- Na2Ni2NpS4 (C2/m): DFT-r2SCAN electron band mass 3.50 m₀
- PdSrTe (P6_3/mmc, #194): r2SCAN+rVV10 electron band mass 0.06 m₀
- RuSSe (Pmn2_1, #31): DFT-r2SCAN electron band mass 0.59 m₀
- CoMgMn3O8 (C2/m, #12): r2SCAN+U electron band mass 2.10 m₀
- C38H12F10N4 (P-1, #2): r2SCAN+rVV10 electron band mass 2.10 m₀
- TbOCl (P4/nmm): DFT-r2SCAN electron band mass 0.51 m₀
- InLa2O6Sc (P2_1/c, #14): DFT-r2SCAN electron band mass 2.40 m₀
- O3PdRa (P6_3/mmc, #194): DFT-r2SCAN electron band mass 1.30 m₀